Calculations on RbSrCaO$_6$I (R3, #146) with PBEsol+D3(BJ) (remark: doubtful: it includes the strain energy of another functional's geometry) yield a heat of formation of -1.98 eV/atom.
Calculations on rock-salt yttrium nitride (Fm$\bar{3}$m, #225) (+3% uniaxial strain along [001], other dimensions held) with PBEsol (remark: without LO-TO splitting) yield a highest optical phonon frequency at Γ of 205 cm^-1.
Calculations on Hg$_3$ZnSe$_4$ (I$\bar{4}$2m, #121) with HISS yield an electron band mass of 0.06 m₀.
Calculations on BiSAt (P2$_1$/m, #11) with r2SCAN+D3(BJ) yield a mean atomic volume of 36.4 Å3/atom.
With PET-OMAD-S+D3(BJ) (machine-learned potential), we obtain for BF$_2$ (P2$_1$/c, #14) (remark: without LO-TO splitting) a highest optical phonon frequency at Γ of 1395 cm^-1.
Calculations on CoMo$_3$ (Immm, #71) with HSE06 yield a B$_0$ of 248 GPa.
With r2SCAN+rVV10, we obtain for Co2PdPt5 (I4/mmm) (+1.2% uniaxial strain along [001]) a density of states within about 0.2 eV of the Fermi energy of 0.774 states/eV per atom, a spin polarisation of the electronic states near the Fermi level of -20.26 %, a maximum spin magnetic moment on a single atom of 2.270 μ_B and a uniaxial stress (tension positive) of 2.441 GPa.
Calculations on YMn2GeSi (No. 107) with PET-OMat-S (machine-learned potential) yield a lowest ω$_{opt}$(Γ) (< 0 if imaginary) of 152.5 cm^-1.